First-principles data

Q: What does LDA give for tetragonal (P42/nmc) HfO2:Gd,F with Gd at a cation-site fraction of 6.25% and F at an anion-site fraction of 3.12% (zero stress, one Hf30Gd2O62F2 special quasirandom structure (SQS)) (remark: not checked against measurements; the tetragonal cell is distorted, and is tetragonal only on average)?
A: The shortest edge of the pseudocubic cell is 5.037 Å, the middle edge of the pseudocubic cell is 5.047 Å and the longest edge of the pseudocubic cell is 5.125 Å.

Q: What does HSE give for potassium-doped ZrO2, monoclinic P21/c polymorph, 6.25% cation-site substitution, 4.69% of O sites vacant as compensation (zero stress, one Zr30K2O61 special quasirandom structure (SQS)) (remark: not checked against measurements)?
A: The shortest edge of the pseudocubic cell is 5.140 Å, the middle edge of the pseudocubic cell is 5.228 Å and the longest edge of the pseudocubic cell is 5.347 Å.

Task: estimate the GGA-PBEsol result for monoclinic (P21/c) HfO2 with La on 6.25% of the cation sites and compensating vacancies on 1.56% of the O sites (clamped to the polar phase's (001) plane at +2% biaxial strain, in its own lowest orientation, one quasi-random Hf30La2O63 cell) (remark: not checked against measurements).
Answer: shortest edge of the pseudocubic cell 5.145 Å, middle edge of the pseudocubic cell 5.147 Å and longest edge of the pseudocubic cell 5.364 Å

Q: What does LDA give for lanthanum and scandium co-doped monoclinic HfO2 (P21/c) on 6.25% and 6.25% of cation sites respectively, with 3.12% of O sites vacant for charge compensation (zero stress, one Hf28La2Sc2O62 special quasirandom structure (SQS)) (remark: not checked against measurements)?
A: The shortest edge of the pseudocubic cell is 5.087 Å, the middle edge of the pseudocubic cell is 5.152 Å and the longest edge of the pseudocubic cell is 5.223 Å.

Task: estimate the r²SCAN+rVV10 result for gadolinium and gallium co-doped monoclinic ZrO2 (P21/c) on 3.12% and 3.12% of cation sites respectively, with 1.56% of O sites vacant for charge compensation (zero stress, one Zr30GdGaO63 special quasirandom structure (SQS)) (remark: not checked against measurements).
Answer: shortest edge of the pseudocubic cell 5.141 Å, middle edge of the pseudocubic cell 5.225 Å and longest edge of the pseudocubic cell 5.304 Å

Task: estimate the LDA result for the polar Pca2₁ phase of ZrO2 with 6.25 cat.% Al and compensating vacancies on 1.56% of O sites (+2% biaxial strain relative to the polar phase's (001) plane, lowest-energy orientation for this phase, one Zr30Al2O63 SQS cell) (remark: not checked against measurements).
Answer: shortest edge of the pseudocubic cell 4.933 Å, middle edge of the pseudocubic cell 5.100 Å and longest edge of the pseudocubic cell 5.293 Å

Q: What does GGA-PBEsol give for Ti-doped t-HfO2 (P42/nmc, 6.25% Ti on cation sites) (+1% biaxial strain relative to the polar phase's (111) plane, lowest-energy orientation for this phase, one Hf30Ti2O64 SQS cell) (remark: not checked against measurements; the tetragonal cell is distorted, and is tetragonal only on average)?
A: The shortest edge of the pseudocubic cell is 5.015 Å, the middle edge of the pseudocubic cell is 5.068 Å and the longest edge of the pseudocubic cell is 5.184 Å.

Task: estimate the GGA-PBEsol result for antipolar orthorhombic (Pbca) Hf0.5Zr0.5O2 doped with 25 cat.% Ce (zero stress, one Hf12Zr12Ce8O64 special quasirandom structure (SQS)).
Answer: shortest edge of the pseudocubic cell 5.135 Å, middle edge of the pseudocubic cell 5.165 Å and longest edge of the pseudocubic cell 5.295 Å

Q: What does r²SCAN+rVV10 give for monoclinic (P21/c) ZrO2 with La on 3.12% of cation sites and Cl on 1.56% of anion sites (zero stress, one Zr31LaO63Cl special quasirandom structure (SQS)) (remark: not checked against measurements)?
A: The shortest edge of the pseudocubic cell is 5.156 Å, the middle edge of the pseudocubic cell is 5.278 Å and the longest edge of the pseudocubic cell is 5.280 Å.

Q: What does GGA-PBEsol give for the antipolar Pbca phase of ZrO2 (-2% biaxial strain relative to the polar phase's (001) plane, lowest-energy orientation for this phase) (remark: not checked against measurements)?
A: The shortest edge of the pseudocubic cell is 4.950 Å, the middle edge of the pseudocubic cell is 5.152 Å and the longest edge of the pseudocubic cell is 5.253 Å.

Task: estimate the GGA-PBEsol result for tetragonal (P42/nmc) HfO2 with Si on 12.5% of the cation sites, with the dopants filling adjacent cation planes in turn, normal to the polar phase's b axis (stress-free, Hf28Si4O64 cell) (remark: not checked against measurements).
Answer: shortest edge of the pseudocubic cell 4.963 Å, middle edge of the pseudocubic cell 5.051 Å and longest edge of the pseudocubic cell 5.096 Å

Task: estimate the r²SCAN result for Y-doped tetragonal (P42/nmc) HfO2 with Y on 6.25% of cation sites and compensating vacancies on 1.56% of O sites (+1% biaxial strain relative to the polar phase's (001) plane, lowest-energy orientation for this phase, one Hf30Y2O63 SQS cell) (remark: not checked against measurements; the tetragonal cell is distorted, and is tetragonal only on average).
Answer: shortest edge of the pseudocubic cell 5.096 Å, middle edge of the pseudocubic cell 5.110 Å and longest edge of the pseudocubic cell 5.313 Å

Task: estimate the r²SCAN result for antipolar Pbca HfO2 doped with 25 cat.% Zr that successively fills adjacent cation planes perpendicular to the b axis of the polar phase (relaxed lattice, Hf24Zr8O64 simulation cell).
Answer: shortest edge of the pseudocubic cell 5.016 Å, middle edge of the pseudocubic cell 5.071 Å and longest edge of the pseudocubic cell 5.239 Å

Q: What does r²SCAN give for Hf0.5Zr0.5O2:Si (6.25 cat%) in the monoclinic P21/c phase (+3% biaxial strain relative to the polar phase's (111) plane, lowest-energy orientation for this phase, one Hf15Zr15Si2O64 SQS cell) (remark: not checked against measurements)?
A: The shortest edge of the pseudocubic cell is 5.001 Å, the middle edge of the pseudocubic cell is 5.215 Å and the longest edge of the pseudocubic cell is 5.281 Å.

Q: What does GGA-PBEsol give for m-HfO2 (space group P21/c) with uncompensated oxygen vacancies at 1.56% of oxygen sites (lattice-matched to the (111) plane of the polar phase at +2% biaxial strain, in its own lowest-energy orientation, Hf32O63 supercell) (remark: not checked against measurements)?
A: The shortest edge of the pseudocubic cell is 4.922 Å, the middle edge of the pseudocubic cell is 5.084 Å and the longest edge of the pseudocubic cell is 5.303 Å.

Task: estimate the LDA result for monoclinic (P21/c) HfO2 (stress-free).
Answer: shortest edge of the pseudocubic cell 5.048 Å, middle edge of the pseudocubic cell 5.142 Å and longest edge of the pseudocubic cell 5.215 Å

Q: What does LDA give for Ca:ZrO2 in the antipolar Pbca phase, 3.12 cation% Ca, with compensating V_O on 1.56% of O sites (-3% biaxial strain relative to the polar phase's (111) plane, lowest-energy orientation for this phase, one Zr31CaO63 SQS cell) (remark: not checked against measurements)?
A: The shortest edge of the pseudocubic cell is 4.948 Å, the middle edge of the pseudocubic cell is 5.006 Å and the longest edge of the pseudocubic cell is 5.154 Å.

Q: What does r²SCAN+rVV10 give for Sc-doped tetragonal (P42/nmc) Hf0.25Zr0.75O2 with Sc on 6.25% of cation sites and compensating vacancies on 1.56% of O sites (zero stress, one Zr23Hf7Sc2O63 special quasirandom structure (SQS)) (remark: not checked against measurements)?
A: The shortest edge of the pseudocubic cell is 5.071 Å, the middle edge of the pseudocubic cell is 5.071 Å and the longest edge of the pseudocubic cell is 5.168 Å.

Q: What does r²SCAN give for lanthanum-doped ZrO2, monoclinic P21/c polymorph, 6.25% cation-site substitution, 1.56% of O sites vacant as compensation (-1% biaxial strain relative to the polar phase's (001) plane, lowest-energy orientation for this phase, one Zr30La2O63 SQS cell) (remark: not checked against measurements)?
A: The shortest edge of the pseudocubic cell is 5.048 Å, the middle edge of the pseudocubic cell is 5.264 Å and the longest edge of the pseudocubic cell is 5.368 Å.

Q: What does r²SCAN give for Ge-doped t-ZrO2 (P42/nmc, 6.25% Ge on cation sites) (0% biaxial strain relative to the polar phase's (001) plane, lowest-energy orientation for this phase, one Zr30Ge2O64 SQS cell) (remark: not checked against measurements; the tetragonal cell has distorted in this method)?
A: The shortest edge of the pseudocubic cell is 5.053 Å, the middle edge of the pseudocubic cell is 5.085 Å and the longest edge of the pseudocubic cell is 5.318 Å.

Q: What does GGA-PBEsol give for ZrO2:Si (6.25 cat%) in the monoclinic P21/c phase (-1% biaxial strain relative to the polar phase's (001) plane, lowest-energy orientation for this phase, one Zr30Si2O64 SQS cell) (remark: not checked against measurements; the monoclinic phase is strongly distorted)?
A: The shortest edge of the pseudocubic cell is 4.988 Å, the middle edge of the pseudocubic cell is 5.237 Å and the longest edge of the pseudocubic cell is 5.394 Å.

Task: estimate the LDA result for gallium-doped ZrO2, monoclinic P21/c polymorph, 6.25% cation-site substitution, 1.56% of O sites vacant as compensation (+3% biaxial strain relative to the polar phase's (001) plane, lowest-energy orientation for this phase, one Zr30Ga2O63 SQS cell) (remark: not checked against measurements).
Answer: shortest edge of the pseudocubic cell 5.058 Å, middle edge of the pseudocubic cell 5.157 Å and longest edge of the pseudocubic cell 5.353 Å

Task: estimate the HSE result for monoclinic (P21/c) ZrO2 with Ba on 6.25% of the cation sites and compensating vacancies on 3.12% of the O sites (stress-free, one quasi-random Zr30Ba2O62 cell) (remark: not checked against measurements).
Answer: shortest edge of the pseudocubic cell 5.142 Å, middle edge of the pseudocubic cell 5.267 Å and longest edge of the pseudocubic cell 5.335 Å

Q: What does r²SCAN+rVV10 give for aluminum-doped HfO2, monoclinic P21/c polymorph, 6.25% cation-site substitution, 1.56% of O sites vacant as compensation (+2% biaxial strain relative to the polar phase's (111) plane, lowest-energy orientation for this phase, one Hf30Al2O63 SQS cell) (remark: not checked against measurements)?
A: The shortest edge of the pseudocubic cell is 4.929 Å, the middle edge of the pseudocubic cell is 5.095 Å and the longest edge of the pseudocubic cell is 5.257 Å.